Computed values

Calculations on beta′-MoO3 with r²SCAN+U yield a density of 4.47 g/cm3 and an energy relative to competing phases of -37 meV/atom. In the lab, MoO3 (Pnma) shows a density of 4.69 g/cm³ (298 K).

With r2SCAN, we obtain for CaFeIn (P4mm) (remark: the magnetic order is undecided) a maximum local magnetic moment of 3.04 μB, a magnetic polarization J of 0.47 T, an absolute value of the spin polarization at E_F of 35 % and an energy by which FM order is favored over the best competing order of 1 meV per magnetic atom.

With r2SCAN, we obtain for ScFe2P (Fm-3m) a bulk modulus K of 212 GPa.

Calculations on IrIn6O12 (#148) with r2SCAN yield an E(trial's own order) − E(lowest order found, collinear or not) of 0.0 meV per magnetic atom, an energy gain of noncollinear order at fixed geometry of 0.0 meV per magnetic atom, a noncollinear stabilization energy relative to the most stable collinear configuration of 0.0 meV per magnetic atom, a noncoplanar energy gain ΔE vs. the lowest collinear or coplanar spin arrangement of 0.0 meV per magnetic atom, a stabilization energy of the lowest collinear or noncollinear state relative to the ferromagnet of 5 meV per magnetic atom and a magnetisation with non-collinear order allowed of 0.00 T.